CaMg2Tl4Al2 (C2/m) by PBEsol (remark: doubtful: the cell and its end members may not have kept one structure) -> energy of mixing from Ca3Tl4Al2 and Mg3Tl4Al2 in the C2/m structure 4.981 meV/atom